Computed values

We ran HSE06 on NiSi(001) contact to Si(001) with carbon substituted for silicon at the interface (at a coverage of 1.12 × 10¹⁴ atoms cm⁻²) (remark: another sort of site lies lower; an idealized interface; the same calculation in r2SCAN failed its lab check) and found that its electron barrier change due to interface doping, ΦBn(doped) − ΦBn(clean) is -0.05 eV.